DFT results

r²SCAN+rVV10 gives Rb<sub>2</sub>TaBr<sub>5</sub>Cl [No. 107] an enthalpy of formation of -1.59 eV per atom.
r²SCAN+U gives CdNiPuO<sub>6</sub> [No. 15] an enthalpy of formation of -1.63 eV per atom.
r2SCAN predicts that Nb<sub>4</sub>GeB<sub>2</sub>As [No. 187] has an enthalpy of formation of -0.69 eV per atom.
r²SCAN+rVV10 predicts that Ca<sub>2</sub>YHfBi<sub>4</sub> [No. 10] has an enthalpy of formation of -0.81 eV per atom.
r²SCAN+rVV10 predicts that Fr2SnPo3 [C2/m] has an enthalpy of formation of -0.68 eV per atom.
r2SCAN gives Rh<sub>2</sub>B [No. 58] an enthalpy of formation of -0.30 eV per atom.
r2SCAN predicts that TaNb3Mo4 [Pmmm] has an enthalpy of formation of -0.15 eV per atom.
r2SCAN gives Hf<sub>2</sub>TiZn<sub>5</sub> [No. 139] an enthalpy of formation of -0.20 eV per atom.